{"compound": "LiLaMgAs2", "space_group": "Pmmm", "system": "at 5 GPa", "method": "GGA-PBEsol", "a [angstrom]": 3.998, "b-axis length [angstrom]": 4.039, "c [angstrom]": 6.002, "crystallographic density Dx [g/cm³]": 5.482, "average nearest-neighbor distance ⟨dNN⟩ [angstrom]": 2.721, "mean distance between the magnesium site and the 8 closest atoms [angstrom]": 2.736}
{"compound": "fcc titanium", "method": "GGA-PBEsol", "a [angstrom]": 4.053, "crystallographic density Dx [g/cm³]": 4.777, "average nearest-neighbor distance ⟨dNN⟩ [angstrom]": 2.866, "experiment": "Ti (fcc, Fm-3m): a = 4.02 Å (film, nanostructure, nanocrystalline, initial growth stage, ion-beam sputtered); Ti (α, hexagonal, P63/mmc): density = 4.5 g/cm³"}